Calculated properties

At the LAK on r2SCAN geometries level, InGaZnO4 (R3m) with Ta on 4% of the In sites (4.9×10²⁰ cm⁻³) (crystal with Ga and Zn in separate layers, periodic array of neutral dopants, at the undoped r2SCAN lattice, no spin-orbit coupling) (remark: not checked against measurements) shows a center of the conduction-band Ta d level relative to the valence band edge of 3.64 eV, a lower edge of the resonant Ta d level in the CB with respect to the VBM of 3.44 eV, an upper edge of the Ta d level in the conduction band relative to the VBM of 3.78 eV, an occupancy of the Ta d level in the conduction band of 0.0 % and a proportion of the tantalum d level in the conduction band residing on tantalum of 57 %.